Calculated properties

| compound | theory | log₁₀(ρ_c in Ω·cm²) |
|---|---|---|
| sample 11 of silicon contacted by amorphous Ti0.50Si0.50 with the Si atom at site 1 of plane 2 (adjacent to 1 Ti and 4 Si) replaced by B | a tunnelling model on HSE06 with spin–orbit coupling | -8.62 |
| B in a void on the film side of the a-Ti0.50(Si,Ge)0.50/Si0.5Ge0.5 interface (sample 16, site 2, coordinated by 3 Ti, 2 Ge and 4 Si) | a tunnelling model on r2SCAN (VASP, relaxed) | -9.16 |
| Al for Si in plane 5 (site 1, with 1 Ge and 3 Si as neighbours) at a contact of amorphous Ti0.33(Si,Ge)0.67 on Si0.5Ge0.5, sample 4 | a tunnelling model on HSE06 with spin–orbit coupling | -9.38 |
| sample 2 of silicon contacted by amorphous Zr0.50Si0.50 with the Si atom at site 2 of plane 2 (adjacent to 1 Zr and 4 Si) replaced by P | a tunnelling model on HSE06 with spin–orbit coupling | -9.14 |
| a-Ti0.62(Si,Ge)0.38/Si0.5Ge0.5 contact sample 3 with S incorporated on Ge site 3 (layer 3, neighbouring atoms: 1 Ti, 1 Ge, 2 Si) | a tunnelling model on HSE06 with spin–orbit coupling | -9.27 |
| P for Si in plane 5 (site 3, with 1 Ge and 3 Si as neighbours) at a contact of amorphous Ti0.50(Si,Ge)0.50 on Si0.5Ge0.5, wide sample 3 | a tunnelling model on HSE06 with spin–orbit coupling | -9.26 |
| a-Ti0.33Si0.67/Si interface model 3 with P_Si in plane 3 (site 1, 4 Si in the first shell) | a tunnelling model on HSE06 with spin–orbit coupling | -9.45 |
| interstitial Al in the amorphous film of an a-Ti0.50Si0.50/Si contact (site 1, 2 Ti and 6 Si neighbors, wide sample 3) | a tunnelling model on HSE06 with spin–orbit coupling | -8.06 |
| As dopant occupying void site 1, surrounded by 3 Ti and 3 Si atoms, in the film of amorphous-Ti0.62Si0.38-on-Si contact sample 2 | a tunnelling model on HSE06 with spin–orbit coupling | -8.81 |